Simulation summary

DFT (r2SCAN) run on amorphous InGaZnO₄ (a-InGaZnO₄), O atom (bonded to 2 In and 2 Zn; 3.79 Å from the defect) at an O vacancy (charge +2; the missing O was bonded to 1 In and 2 Zn; nearest metals In at 2.2 Å, Zn at 2.4 Å, Zn at 2.5 Å, Ga at 2.7 Å and Ga at 2.8 Å) (remark: not checked against measurements; a learned potential made the glass; without the cell's charged background, about 0.2 eV higher per unit of positive charge; with the core hole its sign may differ) finished: initial-state O 1s binding-energy shift (relative to its element's mean in the defect-free film) = -0.44 eV, initial-state O 1s binding-energy shift (relative to the same atom without the defect) = -0.16 eV